Simulation summary

1. half-Heusler MnNiAs: r2SCAN bulk modulus B_0 129 GPa
2. Nb₅ReRu₄ (R3̄m): PBE bulk modulus B_0 233 GPa
3. ZrBi (P6₃/mmc): r2SCAN bulk modulus B_0 84 GPa
4. LiBiF₆ (R3̄): r2SCAN bulk modulus B_0 20 GPa